DFT results

[LDA] trigonal CdZn5S3Te3 (P3m1), substitutional bismuth impurity at the tellurium site (next to 1 Cd and 3 Zn), on 1 of 9 sublattice sites: a-axis lattice constant = 4.014 angstrom, lattice constant c = 20.27 angstrom, ⟨d⟩ from the doped site to its 4 NNs = 2.613 angstrom, relative variation of the volume per atom = -0.073 %
[MACE-MPA-0 (machine-learned potential)] rocksalt tin antimonide, (1 1 0) surface plane, slab thickness = 12.9 Å: surface energy γ = 0.28 J/m2
[PBE] tetragonal Ti3C2F (P-4m2), substitutional phosphorus impurity at the carbon site, on 1 of 8 sublattice sites (remark: doubtful: it includes the strain energy of another functional's geometry): energy of substitution = -0.39 eV
[PBEsol] Hg3ZnS2Te2 (Cm): theoretical density = 7.338 g cm⁻³, ⟨d_NN⟩ = 2.528 angstrom, a-axis lattice constant = 14.34 angstrom, unit-cell parameter b = 4.264 angstrom, lattice constant c = 7.425 angstrom, cell angle beta (conventional cell) = 100.5 deg
[HSE06@PBE] CaSrF4 (R-3m), (11-20) surface, 7.9 Å film: electron affinity (EA) = 0.84 eV
[PBE] tetragonal Mg4CdS5 (I-4m2): conduction-band effective mass = 0.25 m0
[LDA] Pt2GeSi (P21/m), (010) surface, 5.5 Å film: density of states N(E) averaged over approximately E_F ± 0.2 eV = 0.492 states/eV per atom
[SCAN] orthorhombic Hf2SiGeO8 (Immm): conduction-band effective mass = 0.41 m0
[RPBE] TiSnO4 (F-43m): theoretical width of the largest electronic gap close to E_F = 4.002 eV, theoretical ε(lowest unoccupied) − ε(highest occupied) = 4.002 eV
[PBEsol] O3-NaRhO2 (R-3m), (11-20) surface plane, slab thickness = 7.8 Å: surface energy γ = 1.92 J/m2
[PBEsol] monoclinic SnSi2O6 (C2): a-axis lattice constant = 9.198 angstrom, unit-cell parameter b = 4.871 angstrom, lattice constant c = 5.688 angstrom
[r2SCAN] SnSi3 (R3m), (11-20) surface, 8.1 Å film, hydrogen-capped: ionization potential (IP) = 4.81 eV
[LDA] 15R-zinc sulfide (R3m), neutral zinc vacancy (site 5 of 5), S-rich environment, 40 atoms per supercell: formation enthalpy = 2.13 eV
[revPBE] Heusler Co2FeGe (Fm-3m) (remark: doubtful): density of states N(E) averaged over approximately E_F ± 0.2 eV = 0.736 states/eV per atom, spin polarization near the Fermi level = -49.71 %
[r2SCAN+SOC] TiNi3-type ThPd3 (P63/mmc), neutral hydrogen in an interstitial position, calculated in a cell of 32 atoms: density of states N(E) averaged over approximately E_F ± 0.4 eV = 0.209 states/eV per atom
[MACE-MPA-0 (machine-learned potential)] CaMnZn2 (P4/nmm), (100) surface, 8.1 Å film: surface energy γ = 0.31 J/m2